Simulation summary

formula	symmetry	case	theory	remark	result
Si-I	-	Ni(i), charge state q = 0	PBEsol (partly with r2SCAN force constants) + T-matrix	not checked against measurements; rough, as an atom is too loosely held to be harmonic	ν_res for phonon scattering 1.6 THz
clean GaAs(001) with the c(4×4)β reconstruction	-	neutral Sb atom on As's site, surface cell area 1.28 nm²	r2SCAN+rVV10	this method missed its lab check	segregation energy from the eighth atomic layer to the top atomic layer (negative if favourable) -0.83 eV; segregation energy from the eighth atomic layer to the second atomic layer (a fourfold site next to two anions) (negative if favourable) -0.39 eV; segregation energy from the eighth atomic layer to the second atomic layer (a threefold site next to one anion) (negative if favourable) -0.50 eV; segregation energy from the eighth atomic layer to the fourth atomic layer (negative if favourable) -0.19 eV; segregation energy from the eighth atomic layer to the sixth atomic layer (negative if favourable) 0.03 eV
Ag(111) with adsorbed HCl and no other surface species or termination layer	-	0.87 intact molecules per nm²	rev-vdW-DF2	the same calculation in r2SCAN+rVV10 missed its lab check	energy of adsorption, negative when adsorption is favorable -0.18 eV
ZrO2(-111) (monoclinic, clean surface)	-	surface Zr atom (bonded to 6 O, and to F of the adsorbate; 1.6 Å below the adsorbate-free surface's top heavy atom; one of 3 alike) beside reacted NF3 (split into NO (with O from the slab, with no bond to the surface) and 3 × F (on Zr)), surface coverage 0.75 nm⁻²	HSE06 ΔSCF on r2SCAN+rVV10 geometries	its lab check passed, but had no case like this; its calibration, in a metal, may not carry over; other products may be lower; less sure for a transition metal in a compound	zirconium 3d5/2 ionisation energy referred to the adsorbate-free surface's vacuum level after calibration against a single measured line 187.01 eV
cubic Cu	Fm-3m	[111] tensile test under a steady hydrostatic tensile preload of 2 GPa, otherwise free to deform, stress and strain zeroed after preloading	RPBE	not checked against measurements; in r2SCAN an instability sets in before the peak	ideal tensile strength (ITS, first local maximum in true stress) 16.8 GPa; nominal tensile strain at the stress maximum 22.5 %
reaction Co(acac)3(g) + 2 SiHCl3(g) + 3/2 H2(g) → CoSi(s) + SiCl4(g) + 6 C2H4(g) + 3 CO2(g) + 2 HCl(g)	-	acac: acetylacetonate	optB88-vdW//rev-vdW-DF2	this method missed its lab check, putting depositions too far uphill	reaction energy without zero-point or thermal corrections 4.78 eV; Gibbs free energy change at 200 °C for gaseous reactants and products each at 1 bar -1.14 eV; Gibbs free energy change at 300 °C for gaseous reactants and products each at 1 bar -2.30 eV; Gibbs free energy change at 400 °C for gaseous reactants and products each at 1 bar -3.45 eV
rhombohedral ZnInGaO4	R3m	Co(In), ordered crystal model, 1E20/cm3 uncharged defects, 300 K, relaxation-time approx.	PBEsol (partly with r2SCAN force constants) + T-matrix and Boltzmann transport	the same calculation in r2SCAN missed its lab check; the real, disordered material conducts heat much less well	frequency below which phonons contribute 50% of κ_L 1.6 THz; phonon mean free path Λ corresponding to a normalized cumulative thermal conductivity of 50% 220 nm
Ni(PF3)3* → Ni(PF3)2* + PF3* on Si-terminated NiSi2(111)	-	-	harmonic transition-state theory on r2SCAN+rVV10//rev-vdW-DF2	the same calculation in rev-vdW-DF2 missed its lab check on barriers; the saddle has no imaginary mode on a rigid slab	log10(k_1/s⁻¹), forward step, T = 200 °C 11.2; log10(k_1/s⁻¹), forward step, T = 300 °C 11.4; log10(k_1/s⁻¹), forward step, T = 400 °C 11.6; base-10 logarithm of the per-site reverse rate constant in s⁻¹ at 300 °C and unit coverages 11.7